First-principles data

Compound  Symmetry  Case  Functional  Calculated E_gap (HOMO-LUMO) [eV]
orthorhombic AsOF  Pna2₁, No. 33  Sn on the As site, substituted fraction x = 1/8  GW (G0W0 from r2SCAN)  2.983